DFT results

OH-terminated amorphous SiO2 (4.1 OH nm⁻²), HfI4 adsorbed on a full inhibitor layer of acetic acid (bound by AcOH + OH* → C2H3O2* + H2O; 3.4 per nm²), 1.45 nm² of surface per supercell
functional: transition-state theory on r2SCAN+rVV10
remark: not checked against measurements; one patch of a glass that a learned potential made; the slab has a lower form; with estimated vibrations
Arrhenius activation energy of molecular desorption (250 °C): 1.45 eV
log10 of the prefactor of molecular desorption in s⁻¹ (250 °C): 17.7
log10 of the rate constant of molecular desorption in s⁻¹ (150 °C): 0.4
log10 of the rate constant of molecular desorption in s⁻¹ (250 °C): 3.7
log10 of the rate constant of molecular desorption in s⁻¹ (350 °C): 5.9

bare Ru(0001), (2,4-dimethylpentadienyl)(ethylcyclopentadienyl)ruthenium adsorbed on a full inhibitor layer of acetylacetone (enol) (bound by Hacac → C5H7O2* + ½ H2; 2.5 per nm²), less one molecule per cell,, 1.57 nm² cell
functional: transition-state theory on r2SCAN+rVV10
remark: not checked against measurements; with estimated vibrations
Arrhenius activation energy of molecular desorption (250 °C): 0.97 eV
log10 of the prefactor of molecular desorption in s⁻¹ (250 °C): 18.9
log10 of the rate constant of molecular desorption in s⁻¹ (150 °C): 7.3
log10 of the rate constant of molecular desorption in s⁻¹ (250 °C): 9.5
log10 of the rate constant of molecular desorption in s⁻¹ (350 °C): 11.0

OH-terminated amorphous HfO2 (6.7 OH nm⁻²), tetrakis(ethylmethylamido)hafnium adsorbed on a full inhibitor layer of (dimethylamino)trimethylsilane (bound by SiMe3(NMe2) + H* → SiC3H9* + C2H7N; 2.5 per nm²), less one molecule per cell,, 1.19 nm² of surface per supercell
functional: transition-state theory on optB88-vdW//r2SCAN+rVV10
remark: not checked against measurements; crowded by its periodic images; one patch of a glass that a learned potential made; with estimated vibrations
Arrhenius activation energy of molecular desorption (250 °C): 1.45 eV
log10 of the rate constant of molecular desorption in s⁻¹ (150 °C): 3.1
log10 of the rate constant of molecular desorption in s⁻¹ (250 °C): 6.4
log10 of the rate constant of molecular desorption in s⁻¹ (350 °C): 8.7

bare Mo(110), benzoic acid adsorbed, 1.12 nm² cell
functional: transition-state theory on optB88-vdW//r2SCAN+rVV10
remark: not checked against measurements
Arrhenius activation energy of molecular desorption (250 °C): 3.59 eV
log10 of the rate constant of molecular desorption in s⁻¹ (150 °C): -22.9
log10 of the rate constant of molecular desorption in s⁻¹ (250 °C): -14.7
log10 of the rate constant of molecular desorption in s⁻¹ (350 °C): -9.1
log10 of the rate constant of molecular desorption in s⁻¹ (450 °C): -5.2

amorphous TiO2 with 4.1 OH per nm², bis(ethylcyclopentadienyl)ruthenium adsorbed on a full inhibitor layer of (dimethylamino)trimethylsilane (bound by SiMe3(NMe2) + H* → SiC3H9* + C2H7N; 3.4 per nm²), 1.46 nm² cell
functional: transition-state theory on rev-vdW-DF2//r2SCAN+rVV10
remark: not checked against measurements; one patch of a glass that a learned potential made; with estimated vibrations
Arrhenius activation energy of molecular desorption (250 °C): 0.54 eV
log10 of the rate constant of molecular desorption in s⁻¹ (150 °C): 11.7
log10 of the rate constant of molecular desorption in s⁻¹ (250 °C): 13.0

amorphous Si3N4 surface with 4.3 NH2 nm⁻² and 4.3 NH nm⁻², Mo(CO)6 adsorbed on a full inhibitor layer of methanesulfonic acid (bound by MeSO3H + NH2* → CH3SO3* + NH3; 3.4 per nm²), 1.16 nm² of surface per supercell
functional: transition-state theory on ωB97M-V//r2SCAN+rVV10
remark: not checked against measurements; one patch of a glass that a learned potential made; the slab has a lower form; with estimated vibrations
Arrhenius activation energy of molecular desorption (250 °C): 0.62 eV
log10 of the rate constant of molecular desorption in s⁻¹ (150 °C): 9.0
log10 of the rate constant of molecular desorption in s⁻¹ (250 °C): 10.5
log10 of the rate constant of molecular desorption in s⁻¹ (350 °C): 11.4

OH-terminated amorphous Al2O3 (7.2 OH nm⁻²), MoO2Cl2 adsorbed on a full inhibitor layer of phenol (bound by phenol + OH* → C6H5O* + H2O; 3.6 per nm²), 1.11 nm² of surface per supercell
functional: transition-state theory on HSE06-D3(BJ)//r2SCAN+rVV10
remark: not checked against measurements; one patch of a glass that a learned potential made; the slab has a lower form; with estimated vibrations
Arrhenius activation energy of molecular desorption (400 °C): 0.55 eV
log10 of the rate constant of molecular desorption in s⁻¹ (250 °C): 11.1
log10 of the rate constant of molecular desorption in s⁻¹ (400 °C): 12.3
log10 of the rate constant of molecular desorption in s⁻¹ (550 °C): 13.0

bare (110) face of tungsten, methoxo(methyl)bis(methylcyclopentadienyl)hafnium adsorbed on a full inhibitor layer of acetylacetone (enol) (bound by Hacac → C5H7O2* + ½ H2; 2.7 per nm²), less one molecule per cell,, 1.48 nm² of surface per supercell
functional: transition-state theory on r2SCAN+rVV10
remark: not checked against measurements; with estimated vibrations
Arrhenius activation energy of molecular desorption (250 °C): 1.84 eV
log10 of the prefactor of molecular desorption in s⁻¹ (250 °C): 21.1
log10 of the rate constant of molecular desorption in s⁻¹ (150 °C): -0.9
log10 of the rate constant of molecular desorption in s⁻¹ (250 °C): 3.3
log10 of the rate constant of molecular desorption in s⁻¹ (350 °C): 6.2

OH-terminated amorphous Ta2O5 (4.7 OH nm⁻²), MoO2Br2 adsorbed, 1.27 nm² of surface per supercell
functional: transition-state theory on optB88-vdW//r2SCAN+rVV10
remark: not checked against measurements; includes a surface proton's move; one patch of a glass that a learned potential made; the slab has a lower form
Arrhenius activation energy of molecular desorption (250 °C): 1.38 eV
log10 of the rate constant of molecular desorption in s⁻¹ (150 °C): 2.1
log10 of the rate constant of molecular desorption in s⁻¹ (250 °C): 5.3
log10 of the rate constant of molecular desorption in s⁻¹ (350 °C): 7.4
log10 of the rate constant of molecular desorption in s⁻¹ (450 °C): 8.9

TiN (100), bare, bis(ethylcyclopentadienyl)ruthenium adsorbed on a full inhibitor layer of butyltrihydroxysilane (bound by Si(nBu)(OH)3 → SiC4H11O3* + ½ H2; 5.6 per nm²), less one molecule per cell,, 1.78 nm² of surface per supercell
functional: transition-state theory on r2SCAN+rVV10
remark: not checked against measurements; with estimated vibrations
Arrhenius activation energy of molecular desorption (250 °C): 0.54 eV
log10 of the prefactor of molecular desorption in s⁻¹ (250 °C): 18.2
log10 of the rate constant of molecular desorption in s⁻¹ (150 °C): 11.8
log10 of the rate constant of molecular desorption in s⁻¹ (250 °C): 13.0

Cu2O(100) with bridging OH at an areal density of 5.6/nm², standing in for copper's native oxide, (benzene)(1,3-cyclohexadiene)ruthenium adsorbed, 1.43 nm² of surface per supercell
functional: transition-state theory on r2SCAN+rVV10
remark: not checked against measurements
Arrhenius activation energy of molecular desorption (250 °C): 0.89 eV
log10 of the prefactor of molecular desorption in s⁻¹ (250 °C): 17.5
log10 of the rate constant of molecular desorption in s⁻¹ (150 °C): 6.9
log10 of the rate constant of molecular desorption in s⁻¹ (250 °C): 9.0
log10 of the rate constant of molecular desorption in s⁻¹ (350 °C): 10.3
log10 of the rate constant of molecular desorption in s⁻¹ (450 °C): 11.3

wurtzite CoO(0001) with 5.7 bridging OH per nm² (a model of cobalt's native oxide), bis(ethylcyclopentadienyl)ruthenium adsorbed on a full inhibitor layer of acetylacetone (enol) (bound by Hacac + OH* → C5H7O2* + H2O; 2.8 per nm²), less one molecule per cell,, 1.40 nm² cell
functional: transition-state theory on rev-vdW-DF2//r2SCAN+rVV10
remark: not checked against measurements; this method nearly closes the oxide's gap; with estimated vibrations
Arrhenius activation energy of molecular desorption (250 °C): 0.59 eV
log10 of the rate constant of molecular desorption in s⁻¹ (150 °C): 11.2
log10 of the rate constant of molecular desorption in s⁻¹ (250 °C): 12.6

bare (111) face of platinum, HfI4 adsorbed, 1.07 nm² of surface per supercell
functional: transition-state theory on r2SCAN+rVV10
remark: its electronic state is in doubt
Arrhenius activation energy of molecular desorption (250 °C): 4.28 eV
log10 of the prefactor of molecular desorption in s⁻¹ (250 °C): 17.8
log10 of the rate constant of molecular desorption in s⁻¹ (150 °C): -33.3
log10 of the rate constant of molecular desorption in s⁻¹ (250 °C): -23.5
log10 of the rate constant of molecular desorption in s⁻¹ (350 °C): -16.9
log10 of the rate constant of molecular desorption in s⁻¹ (450 °C): -12.1

bare Cu(111), RuO4 adsorbed on a full inhibitor layer of diethyl sulfide (bound by Et2S → C4H9S* + ½ H2; 2.7 per nm²), less one molecule per cell,, 1.48 nm² cell
functional: transition-state theory on optB88-vdW//r2SCAN+rVV10
remark: not checked against measurements; with estimated vibrations
Arrhenius activation energy of molecular desorption (250 °C): 3.10 eV
log10 of the rate constant of molecular desorption in s⁻¹ (150 °C): -19.9
log10 of the rate constant of molecular desorption in s⁻¹ (250 °C): -12.9
log10 of the rate constant of molecular desorption in s⁻¹ (350 °C): -8.1